Calculated properties

- the aqueous oxidation of the Al-N bond of Al(OH)2(H2O)-NH2 (a cluster model of AlN) by H2O2, 3 further explicit waters, etchant at 1 mol/L, multistep oxidation: ωB97M-V/C-PCM//B3LYP-D4 (remark: this method missed its lab check; probably too high, as this functional overestimates saddles with a long O-O bond; the metal has fewer neighbors than in many solids, so may react far more easily than its film; the metal may hold too few waters; ωB97M-V's barriers on metals are below measured ones) maximum Gibbs energy rise from the reactants or any minimum to a later transition state at 25 °C 140.2 kJ mol⁻¹, log₁₀(k_TST/s⁻¹) per bond (25 °C, [etchant] = 1 M) -11.8
- aqueous-phase Si–H hydrolysis of SiH₂(OH)-H by H2O, 3 additional explicit water molecules, pure water, associative mechanism: DLPNO-CCSD(T)/CBS//B3LYP-D4 plus ωB97M-V/SMD solvation (remark: this method missed its lab check) maximum Gibbs energy rise from the reactants or any minimum to a later transition state at 25 °C 116.7 kJ mol⁻¹, base-10 logarithm of the per-bond Eyring rate (s⁻¹) in neat water at 25 °C -7.6